Calculated properties

1. aqueous equilibrium [Ag(NH3)2]⁺ + NH3 ⇌ [Ag(NH3)3]⁺: DLPNO-CCSD(T)/CBS//B3LYP-D4 plus ωB97M-V/SMD solvation with no outer waters (remark: the same calculation in ωB97M-V/SMD missed its lab check; the method's mean absolute error on like measurements is 9.5 log units) log10 of the binding constant at 25 °C -2.4
2. free-standing TiO2 in the rutile structure (P42/mnm, (110) slab, thickness = 4 cation layers), 2×1 in-plane cell, uptake of 4 H2O per face per 38 Å²: PBEsol on r2SCAN+rVV10 geometries (remark: the same calculation in r2SCAN+rVV10 missed its lab check) surface energy (mean of both faces, relative to the crystal and free H2O at 0 K) -0.84 J/m2, energy change from the bare film (per H2O taken up, negative if favorable) -0.812 eV
3. adsorbed SiCl4 on the Si-terminated (011) facet of PtSi (axes chosen so that b < a < c): optB88-vdW//rev-vdW-DF2 (remark: the same calculation in rev-vdW-DF2 missed its lab check) adsorption energy (negative if bound) -0.51 eV, formation energy (against HCl(g), SiH4(g) and H2(g)) -3.77 eV
4. amorphous In-Ga-Zn oxide (In:Ga:Zn = 2:1:1), O atom (neighbours Zn at 1.90 Å (which has 4 O), Zn at 1.96 Å (4 O), Zn at 1.97 Å (3 O), In at 2.19 Å (6 O); H at 2.14 Å; 2.02 Å from the defect) at an O vacancy holding one H (charge -1; as H on metal; the missing O was bonded to 1 Ga and 2 Zn; nearest metals Zn at 1.6 Å, Ga at 1.6 Å, Zn at 2.2 Å, Zn at 2.6 Å and In at 3.3 Å): DFT (r2SCAN) (remark: not checked against measurements; a learned potential made the glass; the structure isn't a minimum in HSE06; it may ionize in a larger cell; metals trap two of the electrons, and in HSE06 such forms are almost never as stable as charge +1; without the cell's charged background, about 0.2 eV higher per unit of positive charge; with the core hole its sign may differ) initial-state O 1s binding-energy shift (relative to its element's mean in the defect-free film) -0.42 eV, initial-state O 1s binding-energy shift (relative to the same atom without the defect) -0.47 eV
5. the aqueous cleavage of the Si-O bond of Si(OH)3-OGa(OH)2(H2O) (a cluster model of a silicate of Ga) by F⁻, 3 further explicit waters, etchant at 1 mol/L, associative path: PBE0-D3(BJ)/SMD//B3LYP-D4 (remark: this method missed its lab check; includes the metal's uptake of water; the metal may hold too few waters; forms with a further bridge, which can be much lower, were left out) Gibbs energy of the reactant complex relative to the separated reactants (25 °C) -22.1 kJ/mol, Gibbs energy of the first transition state relative to the separated reactants (Si-F forms, 25 °C) 53.9 kJ/mol, Gibbs energy of the intermediate relative to the separated reactants (adduct, 25 °C) 4.7 kJ/mol, Gibbs energy of the second transition state relative to the separated reactants (Si-O breaks, 25 °C) 12.1 kJ/mol, Gibbs energy of the product complex relative to the separated reactants (25 °C) -18.7 kJ/mol
6. Si(111) with one Cl on every top Si atom after Cl→F exchange of 7.8 per nm², cell area 1.15 nm²: r2SCAN+rVV10 number of broken back bonds in the cell 0.0
7. zinc-blende InP (space group F-43m), O on P's site, neutral, 1 unpaired electron: r2SCAN + T-matrix and Boltzmann transport (remark: this method missed its lab check; leaves out scattering by the defect's spin or reorientation) lattice thermal conductivity at 300 K (1e17 defects/cm³) 64.2 W/(m K), lattice thermal conductivity at 300 K (1e18 defects/cm³) 63.7 W/(m K), lattice thermal conductivity at 300 K (1e19 defects/cm³) 59.9 W/(m K), lattice thermal conductivity at 300 K (1e20 defects/cm³) 41.9 W/(m K), lattice thermal conductivity at 300 K (1e21 defects/cm³) 20.0 W/(m K)
8. isolated Rh adatom on Ir(110): r2SCAN+rVV10 (remark: this method missed its lab check on barriers; the program warned about an electronic state; the slab's magnetism may be an artefact) hopping diffusion barrier in the easiest direction 0.771 eV, hopping diffusion barrier in the second easiest direction 1.525 eV, barrier for exchange with a surface atom 1.248 eV